[DFT-r2SCAN] YInTlLaSe4 [P2/m]: enthalpy of formation = -1.59 eV/atom
[DFT-PBEsol] platinum(II) sulfide [P42/m]: enthalpy of formation = -0.46 eV/atom; vs experiment: PtS (cooperite, P42/mmc): formation enthalpy = -81.6 kJ/mol